Computed values

Ga3AlN3P (space group R3m)
functional: SevenNet-l3i5+D3(BJ) (machine-learned potential)
elastic stiffness constant C44: 49.94 GPa
Poisson's ratio νH in the Hill approximation: 0.319
estimated Vickers hardness (empirical correlation): 8.495 GPa
speed of sound (longitudinal, polycrystalline): 6.517 km/s
transverse wave speed cT in a polycrystalline solid: 3.361 km/s
θD from elastic constants: 477.9 K

InB4PSb4 (space group I-4)
functional: MACE-MPA-0 (machine-learned potential)
elastic stiffness constant C44: 39.54 GPa
Poisson's ratio νH in the Hill approximation: 0.343
estimated Vickers hardness (empirical correlation): 4.887 GPa
speed of sound (longitudinal, polycrystalline): 4.830 km/s
transverse wave speed cT in a polycrystalline solid: 2.359 km/s
θD from elastic constants: 294.1 K

Sc3Co4Zn (space group R-3m)
functional: PET-OMat-S (machine-learned potential)
elastic stiffness constant C44: 56.05 GPa
Poisson's ratio νH in the Hill approximation: 0.296
speed of sound (longitudinal, polycrystalline): 5.612 km/s
transverse wave speed cT in a polycrystalline solid: 3.023 km/s
θD from elastic constants: 414.9 K

Fe2CoPt3Ni2 (space group R3m)
functional: PET-OMat-S (machine-learned potential)
elastic stiffness constant C44: 60.63 GPa
Poisson's ratio νH in the Hill approximation: 0.322
speed of sound (longitudinal, polycrystalline): 4.764 km/s
transverse wave speed cT in a polycrystalline solid: 2.443 km/s
θD from elastic constants: 344.7 K

Ni3Fe (space group I4/mmm)
functional: EAM (force field)
elastic stiffness constant C44: 118.8 GPa
Poisson's ratio νH in the Hill approximation: 0.309
speed of sound (longitudinal, polycrystalline): 5.393 km/s
transverse wave speed cT in a polycrystalline solid: 2.833 km/s
θD from elastic constants: 422.9 K
experiment: Ni3Fe (phase not stated): Debye temperature 400 K (calorimetric, approximate value, specific heat)

Nb4InAlC2 (space group P-6m2)
functional: PET-OMat-S (machine-learned potential)
elastic stiffness constant C44: 113.7 GPa
Poisson's ratio νH in the Hill approximation: 0.239
speed of sound (longitudinal, polycrystalline): 6.281 km/s
transverse wave speed cT in a polycrystalline solid: 3.680 km/s
θD from elastic constants: 487.6 K

EuCuSH (space group P4/nmm)
functional: SevenNet-l3i5 (machine-learned potential)
elastic stiffness constant C44: 37.88 GPa
Poisson's ratio νH in the Hill approximation: 0.294
speed of sound (longitudinal, polycrystalline): 4.251 km/s
transverse wave speed cT in a polycrystalline solid: 2.296 km/s
θD from elastic constants: 302.8 K

BaNbB4 (space group P6/mmm)
functional: PET-OMat-S (machine-learned potential)
elastic stiffness constant C44: 124.1 GPa
Poisson's ratio νH in the Hill approximation: 0.124
speed of sound (longitudinal, polycrystalline): 7.636 km/s
transverse wave speed cT in a polycrystalline solid: 5.003 km/s
θD from elastic constants: 710.7 K